InNb3O9 (Pmc21) by HSE06, with a core hole and no reference -> average O 1s binding energy (HSE06, core hole) 526.32 eV